First-principles data

Mn2 Pu1 S4 [Cmcm, no. 63] / DFT-r2SCAN / sizes of spin moments (with spin-orbit coupling, Mn): 4.11 μB / sizes of spin moments (with spin-orbit coupling, Pu): 4.46 μB / net spin moment (with spin-orbit coupling): 13.83 μB per formula unit
Ag3 Cl2 F6 Ge1 [C2/m, no. 12] / DFT-r2SCAN / volume: 15.9 Å³/atom